Calculated properties

Crystal	Space group	Theory	Result
Ag2BaBi2	I4/mmm	r2SCAN+rVV10	orbital-resolved DOS at E_F for Ba 5d (eV⁻¹ per Ba atom) 0.45; orbital-resolved DOS at E_F for Ag 4d (eV⁻¹ per Ag atom) 0.056; orbital-resolved DOS at E_F for Bi 6s (eV⁻¹ per Bi atom) 0.045; orbital-resolved DOS at E_F for Bi 6p (eV⁻¹ per Bi atom) 0.63
Mg14MnSn	Amm2	DFT (r2SCAN)	bulk modulus B_0 42 GPa
MgO6PaSb	P-31c	DFT (r2SCAN)	effective mass of electrons in the (001) plane 11 m_0; electron effective mass m_e* along the c direction 4.3 m_0
Fe5Ni	P4/mmm	DFT (r2SCAN)	net magnetization 2.40 T; DOS spin polarization at E_F -59 %
Zn3V2Si4O14	C2/c	r2SCAN+U	distance to the convex hull 90 meV atom⁻¹; mass density 4.08 g/cc
As4GeSe7	P-3m1	r2SCAN+rVV10 shifted to the HSE06 gap	theoretical absorption threshold measured from the band-gap energy 0.13 eV; photon energy at which the direct absorption coefficient reaches 10 μm⁻¹ 1.16 eV; direct-transition absorption coefficient α(589 nm) 70 per μm; ideal solar cell efficiency η (thickness L = 0.5 μm, direct absorption) 22.2 %
ZnCr2O4	Fd-3m	r2SCAN+U shifted to the HSE06 gap	photon energy at which the direct absorption coefficient reaches 10 μm⁻¹ 5.21 eV; direct-transition absorption coefficient α(589 nm) 0.00 per μm; ideal solar cell efficiency η (thickness L = 0.5 μm, direct absorption) 0.0 %
AuN3Zr4	P63/mmc	DFT (r2SCAN)	bare Drude plasma energy 3.69 eV; unscreened plasma energy (minimum over polarisation directions) 2.56 eV; first (lowest) plasmon energy 14.79 eV; −ε′/ε″ (633 nm) 0.49; percentage of solar radiation absorbed by an opaque slab 34 %; T_lum (film thickness 10 nm) 29 %
Ba3Mg2Sb4	C2/m	r2SCAN+rVV10	formation energy from the elements -1.08 eV per atom
Al2Si2Yb	P-3m1	DFT (r2SCAN)	avg. Im ε_inter for λ from 800 to 2500 nm 12
Li4Am(BO3)2	P42/mnm	DFT (r2SCAN)	minimum boron–oxygen bond distance d_min 1.38 angstrom; minimum lithium–oxygen bond distance d_min 1.94 angstrom; minimum americium–oxygen bond distance d_min 2.49 angstrom
CaPaS6U	P-31c	r2SCAN+rVV10	magnetic moment 0.11 μB per atom
AgPd7Se2	I4/mmm	DFT (r2SCAN)	main component V_zz of the EFG tensor at Ag 0.08 ×10²¹ V/m²; η of the EFG at Ag 0.00
AsBa4Se3	I4/mmm	r2SCAN+rVV10	N(E_F) 0.27 per eV per atom
Al3Au2Y3	P-62m	DFT (r2SCAN)	plasma frequency ω_p 3.94 eV; rms band velocity at the Fermi level 4.79 ×10⁵ m/s; ρ·λ 16.7 ×10⁻¹⁶ Ω m²; min. plasma freq. 2.72 eV; ω_p,max 5.63 eV; product of bulk resistivity and mean free path (ρ_0λ) along the optimal axis 8.08 ×10⁻¹⁶ Ω m²
TiReSi	P-62m	DFT (r2SCAN)	avg. Im ε_inter for λ from 800 to 2500 nm 16
Fe2VZn	P4/mmm	DFT (r2SCAN)	orbital-resolved DOS at E_F for V 3d (eV⁻¹ per V atom) 0.20; orbital-resolved DOS at E_F for Fe 3d (eV⁻¹ per Fe atom) 0.80; orbital-resolved DOS at E_F for Zn 3d (eV⁻¹ per Zn atom) 0.014
Au4InZn	P21/m	DFT (r2SCAN)	orbital-resolved DOS at E_F for Au 5d (eV⁻¹ per Au atom) 0.085; orbital-resolved DOS at E_F for Zn 3d (eV⁻¹ per Zn atom) 0.006; orbital-resolved DOS at E_F for In 5s (eV⁻¹ per In atom) 0.15; orbital-resolved DOS at E_F for In 5p (eV⁻¹ per In atom) 0.45
B8Cr3Mn3	Pmm2	DFT (r2SCAN)	number of electrons in occupied 3d states per Cr atom 5.2; centre of gravity of the occupied Cr 3d states with respect to the Fermi energy -2.86 eV; number of electrons in occupied 3d states per Mn atom 5.7; centre of gravity of the occupied Mn 3d states with respect to the Fermi energy -3.10 eV; number of electrons in occupied 2p states per B atom 2.6; centre of gravity of the occupied B 2p states with respect to the Fermi energy -5.82 eV
Ge2IrSc2	P4/mbm	DFT (r2SCAN)	average Sc Bader charge 1.54 e; average Ir Bader charge -1.38 e; average Ge Bader charge -0.85 e
CoIrNbZn	F-43m	DFT (r2SCAN)	number of electrons in occupied 4d states per Nb atom 4.4; centre of gravity of the occupied Nb 4d states with respect to the Fermi energy -3.27 eV; number of electrons in occupied 3d states per Co atom 7.8; centre of gravity of the occupied Co 3d states with respect to the Fermi energy -2.36 eV; number of electrons in occupied 5d states per Ir atom 8.1; centre of gravity of the occupied Ir 5d states with respect to the Fermi energy -3.44 eV
AlMgRh4Zn2	P4/mmm	DFT (r2SCAN)	modulus of rigidity 90.2 GPa; Young's modulus E 232 GPa; Poisson coefficient 0.28; mass density 9.08 g/cc; B 180 GPa; universal elastic anisotropy index 0.21
CTeY4	C2/c	DFT (r2SCAN)	net magnetization 0.018 T; DOS spin polarization at E_F 21 %
CuZn16Zr2	R3m	DFT (r2SCAN)	N(E_F) 0.21 per eV per atom
MnSb4	C2/m	r2SCAN+rVV10	orbital-resolved DOS at E_F for Mn 3d (eV⁻¹ per Mn atom) 0.50; orbital-resolved DOS at E_F for Sb 5s (eV⁻¹ per Sb atom) 0.045; orbital-resolved DOS at E_F for Sb 5p (eV⁻¹ per Sb atom) 0.30
CGe6Sc10	P-31m	DFT (r2SCAN)	N(E_F) 0.52 per eV per atom
Ti6CON	P42nm	DFT (r2SCAN)	plasma frequency ω_p 2.99 eV; rms band velocity at the Fermi level 3.01 ×10⁵ m/s; ρ·λ 17.3 ×10⁻¹⁶ Ω m²; min. plasma freq. 2.44 eV; ω_p,max 3.87 eV; product of bulk resistivity and mean free path (ρ_0λ) along the optimal axis 10.6 ×10⁻¹⁶ Ω m²
Ag4Ho3Sn4	Immm	DFT (r2SCAN)	atomic volume 22.9 Å³/atom
CdGaLi3	P21/m	DFT (r2SCAN)	perceptual lightness L* 76; CIELAB a* 2; CIELAB b* (+ yellow, − blue) 3; C*_ab 4
SrThBr6	C2/m	r2SCAN+rVV10	formation energy from the elements -2.08 eV per atom
TeSe	I4/mmm	r2SCAN+rVV10	number of electrons in occupied 5s states per Te atom 1.9; centre of gravity of the occupied Te 5s states with respect to the Fermi energy -11.69 eV; number of electrons in occupied 5p states per Te atom 3.7; centre of gravity of the occupied Te 5p states with respect to the Fermi energy -3.74 eV; number of electrons in occupied 4p states per Se atom 4.3; centre of gravity of the occupied Se 4p states with respect to the Fermi energy -3.29 eV
WMo2	P-3m1	DFT (r2SCAN)	volume-normalized absorption cross section of a small nanosphere in water (400–700 nm) 9.3 μm²/μm³; volume-normalized absorption cross section of a small nanosphere in water (700–1350 nm) 4.8 μm²/μm³